Simulation summary

DFT-LDA run on RhIr2Fe in I4/mmm finished: mean density of states in a window of roughly ±0.2 eV centred on E_F = 1.106 states/eV per atom, average Fermi velocity = 3.592 10⁵ m/s, near-E_F spin polarization = 4.73 %, largest local spin magnetic moment μ_spin = 2.501 μB
HSE06 hybrid DFT run on NiPd2F8(1 0 0) in C2/m, d_slab = 13.4 Å (remark: not the ground state) finished: calculated energy band gap = 0.0 eV
DFT (PBEsol) run on NbTiSi4(1 1 0) in F222, d_slab = 4.1 Å finished: surface energy per unit area = 2.2 J m-2
PET-MAD-S 1.6 (machine-learned potential) run on GaZn2Y9 in Cmmm finished: Hill-averaged shear modulus G_H = 27.47 GPa, Young's modulus (Voigt–Reuss–Hill average) = 68.91 GPa, ω_max(Γ) of the simulation cell = 164.1 1/cm, excess enthalpy over a mechanical mixture of P4/mmm Y3Zn and P4/mmm Y3Ga = -6.497 meV/atom, Voigt-Reuss-Hill Poisson ratio ν_VRH = 0.254, longitudinal wave speed c_L in a polycrystal = 4.117 km/s
r2SCAN meta-GGA run on hexagonal lanthanum(III) oxide, substitutional Ti impurity at the La site (TiLa), 1 in every 18 substituted finished: unit cell dimension a = 3.914 Å, length of lattice vector c = 6.166 Å, mean dopant-site bond length (CN = 7) = 2.542 Å, lattice volume change on a per-atom basis = -0.469 %
r2SCAN meta-GGA run on SnGeSi in I-4m2, substitutional C impurity at the Ge site (CGe), C doping level: 10% finished: unit cell dimension a = 4.100 Å, length of lattice vector c = 17.51 Å, mean dopant-site bond length (CN = 4) = 2.140 Å, lattice volume change on a per-atom basis = -4.113 %
BEEF-vdW run on Ga2InAs3(1 1 0) in C222_1, d_slab = 16.5 Å finished: E_vac − E_CBM = 3.9 eV
r2SCAN+rVV10 run on MoO3-II in P21/m, Pt substituting for Mo, 12.5% Pt finished: net magnetic moment of the simulation cell (spin only) = 2 μB, largest local spin magnetic moment μ_spin = 0.953 μB